Computed values

HSE06 run on Cu2Al2TeSeS2 (P1) (remark: doubtful: it includes the strain energy of another functional's geometry) finished: alloy formation enthalpy from the P-4 parent compounds CuAlSeS and CuAlTeS = 6.275 meV per atom